Calculated properties

* α-cristobalite SiO2(101) with 4.9 Q³ silanols/nm², Sc atom (in C10H10O3Sc; bonded to 6 C, and to 2 O of the surface) of the adsorbed product of the step O-Sc(C5H5)2* + O3 → O-Sc(C5H5)(C5H5O3)* (earlier: ScCp3 binds at O-H and loses Cp as CpH), areal coverage of 0.61 per square nanometer: r2SCAN ΔSCF on r2SCAN+rVV10 geometries (remark: its lab check passed, but had no case like this; its calibration, in a metal, may not carry over; the product may have lower forms; less sure for a transition metal in a compound) binding energy E_b of the scandium 2p3/2 level with respect to the vacuum level of the surface without adsorbates (calibrated to one measured line) 405.81 eV